{"compound": "silver platinum fluoride (Ag2PtF6)", "space_group": "#148", "method": "DFT-PBEsol", "lowest ω_opt(Γ) (< 0 if imaginary) [cm^-1]": 32.28, "mean electronic dielectric constant ε∞": 3.362, "isotropically averaged refractive index n(λ → ∞)": 1.833, "linear birefringence (e-ray index minus o-ray index)": -0.218}
{"compound": "gallium antimonide (Ga2Sb)", "space_group": "#194", "system": "uniaxial strain ∥ [0001]: -1.2%", "method": "hybrid DFT (HSE06)", "remark": "doubtful", "electronic density of states near the Fermi level (within about 0.2 eV) [states/eV per atom]": 0.295, "energy difference ΔE with respect to the unstrained lattice [meV per atom]": 1.177}
{"compound": "magnesium cadmium manganese telluride (MgCdMn4Te6)", "space_group": "#156", "method": "DFT-PBEsol", "remark": "not the ground state", "enthalpy of formation [eV/atom]": -0.10}
{"compound": "V-Rh-Ni compound V6RhNi", "space_group": "#200", "method": "SCAN+rVV10", "average volume per atom [Å³ per atom]": 12.7}